AgAlSe<sub>2</sub> (space group P-4m2, tetragonal) / r2SCAN and r2SCAN+rVV10 / electronic contribution to the dielectric constant 6.13 / ionic dielectric constant 2.14 / index of refraction 2.48 / birefringence 0.110 / below-bandgap Fresnel reflectance 0.180 / α<sub>e</sub> 14.6 Å³ per formula unit; vs experiment: AgAlSe2 (chalcopyrite, I-42d): refractive index 2.47
Y<sub>2</sub>ScAlO<sub>6</sub> (space group P2<sub>1</sub>/c, monoclinic) / HSE06 / electronic contribution to the dielectric constant 3.92 / index of refraction 1.98 / birefringence 0.035 / below-bandgap Fresnel reflectance 0.108 / α<sub>e</sub> 13.2 Å³ per formula unit
Ba2CuO2F2 (space group I4/mmm) / r2SCAN and HSE06 / electronic contribution to the dielectric constant 3.51 / ionic dielectric constant 8.67 / index of refraction 1.87 / birefringence 0.212 / below-bandgap Fresnel reflectance 0.092 / α<sub>e</sub> 12.2 Å³ per formula unit
NaMg<sub>4</sub>(AsO<sub>4</sub>)<sub>3</sub> (space group I-42d, tetragonal) / HSE06 / electronic contribution to the dielectric constant 2.84 / index of refraction 1.69 / birefringence 0.040 / below-bandgap Fresnel reflectance 0.065 / α<sub>e</sub> 20.2 Å³ per formula unit
NaCuSe (space group P4/nmm) / r²SCAN / electronic contribution to the dielectric constant 7.16 / ionic dielectric constant 7.38 / index of refraction 2.68 / birefringence 0.275 / below-bandgap Fresnel reflectance 0.208 / α<sub>e</sub> 9.00 Å³ per formula unit
InAsSe<sub>3</sub> (space group Cmc2<sub>1</sub>, orthorhombic) / r2SCAN and r2SCAN+rVV10 / electronic contribution to the dielectric constant 12.0 / ionic dielectric constant 22.2 / index of refraction 3.46 / birefringence 0.885 / below-bandgap Fresnel reflectance 0.304 / α<sub>e</sub> 23.1 Å³ per formula unit
BaZnSnF<sub>6</sub> (space group P3, trigonal) / HSE06 / electronic contribution to the dielectric constant 2.70 / index of refraction 1.64 / birefringence 0.066 / below-bandgap Fresnel reflectance 0.059 / α<sub>e</sub> 11.6 Å³ per formula unit
Sr3CuPtO6 (space group C2/c) / HSE06 / electronic contribution to the dielectric constant 4.19 / index of refraction 2.05 / birefringence 0.205 / below-bandgap Fresnel reflectance 0.118 / α<sub>e</sub> 18.7 Å³ per formula unit
Cs<sub>2</sub>TeO<sub>3</sub> (space group P321, trigonal) / HSE06 / electronic contribution to the dielectric constant 2.80 / index of refraction 1.67 / birefringence 0.036 / below-bandgap Fresnel reflectance 0.063 / α<sub>e</sub> 13.8 Å³ per formula unit
Ag<sub>2</sub>PdO<sub>2</sub> (space group Immm, orthorhombic) / r²SCAN / electronic contribution to the dielectric constant 9.84 / ionic dielectric constant 12.8 / index of refraction 3.14 / birefringence 0.254 / below-bandgap Fresnel reflectance 0.267 / α<sub>e</sub> 12.1 Å³ per formula unit
MnPdAsO<sub>6</sub> (space group C2/c, monoclinic) / r2SCAN+U and HSE06 / electronic contribution to the dielectric constant 6.45 / ionic dielectric constant 7.94 / index of refraction 2.54 / birefringence 0.342 / below-bandgap Fresnel reflectance 0.189 / α<sub>e</sub> 14.0 Å³ per formula unit
C<sub>18</sub>H<sub>16</sub>MnN<sub>5</sub>O<sub>4</sub> (space group P-1, triclinic) / r2SCAN+rVV10 and HSE06 / electronic contribution to the dielectric constant 3.11 / ionic dielectric constant 1.86 / index of refraction 1.76 / birefringence 0.317 / below-bandgap Fresnel reflectance 0.076 / α<sub>e</sub> 40.4 Å³ per formula unit
CsSbClF<sub>3</sub> (space group I-42m, tetragonal) / r²SCAN / electronic contribution to the dielectric constant 2.74 / ionic dielectric constant 10.7 / index of refraction 1.65 / birefringence 0.188 / below-bandgap Fresnel reflectance 0.061 / α<sub>e</sub> 12.6 Å³ per formula unit
LiAg<sub>3</sub>Ru<sub>2</sub>O<sub>6</sub> (space group C2/m, monoclinic) / HSE06 / electronic contribution to the dielectric constant 7.73 / index of refraction 2.78 / birefringence 0.063 / below-bandgap Fresnel reflectance 0.222 / α<sub>e</sub> 24.3 Å³ per formula unit
Ni<sub>2</sub>FeO<sub>2</sub>(BO<sub>3</sub>) ludwigite / r2SCAN+U and HSE06 / electronic contribution to the dielectric constant 4.40 / ionic dielectric constant 7.19 / index of refraction 2.10 / birefringence 0.088 / below-bandgap Fresnel reflectance 0.125 / α<sub>e</sub> 10.8 Å³ per formula unit
EuVO<sub>4</sub> (space group I4<sub>1</sub>/a, tetragonal) / HSE06 / electronic contribution to the dielectric constant 4.50 / index of refraction 2.12 / birefringence 0.070 / below-bandgap Fresnel reflectance 0.129 / α<sub>e</sub> 9.50 Å³ per formula unit
LuCrO4 (space group I4122) / r2SCAN+U and HSE06 / electronic contribution to the dielectric constant 4.21 / ionic dielectric constant 11.0 / index of refraction 2.05 / birefringence 0.225 / below-bandgap Fresnel reflectance 0.119 / α<sub>e</sub> 9.34 Å³ per formula unit
BaAgScTe2Se (space group Cmcm) / HSE06 / electronic contribution to the dielectric constant 8.11 / index of refraction 2.85 / birefringence 0.179 / below-bandgap Fresnel reflectance 0.231 / α<sub>e</sub> 28.6 Å³ per formula unit
In<sub>2</sub>TeS<sub>2</sub> (space group I4<sub>1</sub>md, tetragonal) / r2SCAN and r2SCAN+rVV10 / electronic contribution to the dielectric constant 5.53 / ionic dielectric constant 2.78 / index of refraction 2.35 / birefringence 0.063 / below-bandgap Fresnel reflectance 0.163 / α<sub>e</sub> 22.3 Å³ per formula unit
Rb2WSe4 (space group Pnma) / HSE06 / electronic contribution to the dielectric constant 4.55 / index of refraction 2.13 / birefringence 0.090 / below-bandgap Fresnel reflectance 0.131 / α<sub>e</sub> 29.8 Å³ per formula unit
Gd2ZnTiO6 (space group P21/c) / HSE06 / electronic contribution to the dielectric constant 4.61 / index of refraction 2.15 / birefringence 0.042 / below-bandgap Fresnel reflectance 0.133 / α<sub>e</sub> 15.2 Å³ per formula unit
Y<sub>2</sub>O<sub>2</sub>Se (space group P-3m1, trigonal) / HSE06 / electronic contribution to the dielectric constant 4.88 / index of refraction 2.21 / birefringence 0.007 / below-bandgap Fresnel reflectance 0.142 / α<sub>e</sub> 11.6 Å³ per formula unit
AgScGeS3 (space group Cmcm) / HSE06 / electronic contribution to the dielectric constant 8.86 / index of refraction 2.98 / birefringence 0.192 / below-bandgap Fresnel reflectance 0.247 / α<sub>e</sub> 21.9 Å³ per formula unit
ZnTa<sub>2</sub>N<sub>4</sub> (space group Fd-3m, cubic) / HSE06 / electronic contribution to the dielectric constant 9.15 / index of refraction 3.02 / birefringence 0.000 / below-bandgap Fresnel reflectance 0.253 / α<sub>e</sub> 14.5 Å³ per formula unit
Li(NH3)B3H8 (space group Cc) / r2SCAN and r2SCAN+rVV10 / electronic contribution to the dielectric constant 2.37 / index of refraction 1.54 / birefringence 0.018 / below-bandgap Fresnel reflectance 0.045 / α<sub>e</sub> 10.1 Å³ per formula unit / maximum polar-mode LO frequency ω<sub>LO</sub> 3555 cm⁻¹
LaAu<sub>3</sub>Sc<sub>4</sub>O<sub>12</sub> (space group Im-3, cubic) / r²SCAN / electronic contribution to the dielectric constant 5.68 / ionic dielectric constant 13.1 / index of refraction 2.38 / birefringence 0.000 / below-bandgap Fresnel reflectance 0.167 / α<sub>e</sub> 35.1 Å³ per formula unit
Zn<sub>5</sub>SeS<sub>4</sub> (space group I-4m2, tetragonal) / HSE06 / electronic contribution to the dielectric constant 5.31 / index of refraction 2.30 / birefringence 0.001 / below-bandgap Fresnel reflectance 0.156 / α<sub>e</sub> 28.4 Å³ per formula unit
Ga(SO<sub>4</sub>)F (space group C2/c, monoclinic) / HSE06 / electronic contribution to the dielectric constant 2.59 / index of refraction 1.61 / birefringence 0.050 / below-bandgap Fresnel reflectance 0.054 / α<sub>e</sub> 6.48 Å³ per formula unit
YP<sub>3</sub>O<sub>9</sub> (space group P2<sub>1</sub>/m, monoclinic) / HSE06 / electronic contribution to the dielectric constant 2.38 / index of refraction 1.54 / birefringence 0.022 / below-bandgap Fresnel reflectance 0.046 / α<sub>e</sub> 14.2 Å³ per formula unit
CoO₈Sr₄Ta (space group Cmmm) / r2SCAN+U / electronic contribution to the dielectric constant 4.44 / ionic dielectric constant 11.3 / index of refraction 2.11 / birefringence 0.026 / below-bandgap Fresnel reflectance 0.127 / α<sub>e</sub> 24.0 Å³ per formula unit
CaNiO₇P₂ (space group P-1) / r2SCAN+U and HSE06 / electronic contribution to the dielectric constant 2.86 / ionic dielectric constant 5.10 / index of refraction 1.69 / birefringence 0.025 / below-bandgap Fresnel reflectance 0.066 / α<sub>e</sub> 11.4 Å³ per formula unit
rhombohedral CsGeBr3 (space group R3m) / HSE06 / electronic contribution to the dielectric constant 4.80 / index of refraction 2.19 / birefringence 0.027 / below-bandgap Fresnel reflectance 0.139 / α<sub>e</sub> 23.2 Å³ per formula unit